Calculations on the reaction CH3CH2OH* → CH3CHOH* + H* on Ru(0001) precovered with 1.3 dmpd per nm² (1.59 nm² cell, dmpd: 2,4-dimethylpentadienyl) with harmonic transition-state theory on r2SCAN+rVV10//rev-vdW-DF2 (remark: the same calculation in rev-vdW-DF2 missed its lab check on clean surfaces' barriers; any barrier to entering the layer is left out) yield a log10 γ (reaction probability per gas-phase collision with the surface, no blocking by the layer, 300 °C) of -1.7.
With harmonic transition-state theory on rev-vdW-DF2, we obtain for HCOOH* dissociation to HCOO* + H* on (CH₃)₃CN/Mo(110) with 2.9 (CH₃)₃CN species/nm² (1.75 nm² cell) (remark: this method missed its lab check on clean surfaces' barriers; any barrier to entering the layer is left out) a log10 γ (reaction probability per gas-phase collision with the surface, no blocking by the layer, 300 °C) of 0.0.